Q: What does r2SCAN+U give for a (100)-oriented surface of cobalt blue (CoAl2O4) (outermost layer half a layer of Co, subsurface 2 O)?
A: The surface energy γ is 1.68 J/m2.